crystal	system	functional	remark	result
amorphous InGaZnO4	nearest metal to an H on metal at an O vacancy holding two H (charge 0)	HSE06 ΔSCF on r²SCAN geometries	not checked against measurements; a learned potential made the glass; some sites include a lasting rearrangement of the glass	ΔE_B(Ga 2p) relative to the Ga average in the defect-free film (mean of 7 sites where the atom is Ga) 0.08 eV; minimum Ga 2p core-level binding-energy shift over 7 Ga sites (relative to the Ga mean in the defect-free film) -0.33 eV; ΔBE(Ga 2p) relative to the Ga mean in the defect-free film (max of 7 Ga sites) 0.32 eV; 1σ scatter in ΔE_B(Ga 2p) over 7 sites where the atom is Ga 0.23 eV; ΔE_B(In 3d) relative to the In average in the defect-free film (mean of 8 sites where the atom is In) 0.02 eV; minimum In 3d core-level binding-energy shift over 8 In sites (relative to the In mean in the defect-free film) -0.30 eV
amorphous Ga2O3	Ga atom (neighbours O at 1.81, 1.86, 1.88 and 1.96 Å; nearest metal Ga at 3.17 Å; 2.65 Å from the defect) at interstitial H (charge +1; as a hydroxyl; nearest metals Ga at 2.3 Å, Ga at 2.6 Å, Ga at 2.7 Å, Ga at 2.8 Å and Ga at 2.9 Å)	r²SCAN ΔSCF	not checked against measurements; a learned potential made the glass; includes a lasting rearrangement of the glass; without the cell's charged background, about 0.2 eV higher per unit of positive charge	Ga 2p core-level binding energy shift relative to the Ga average in the defect-free film 0.73 eV